DFT results

At the rev-vdW-DF2 level, the reaction Ru(Me-amd)2(CO)2* → Ru(Me-amd)(CO)2* + Me-amd* on Ru(0001) (Me-amd: N,N'-dimethylacetamidinate) (remark: this method missed its lab check; DFT didn't follow the whole path) shows a barrier height from the adsorbed reactant to the transition state of 0.17 eV and a transition-state level on the energy profile, with the gas-phase reactant as zero of -3.46 eV.
At the RPBE//rev-vdW-DF2 level, CH$_{2}$NH(ads) → CH$_{2}$N(ads) + H(ads) on the Mo(321) surface shows a barrier height from the adsorbed reactant to the transition state of 1.15 eV and a transition-state level on the energy profile, with the gas-phase reactant as zero of -0.70 eV.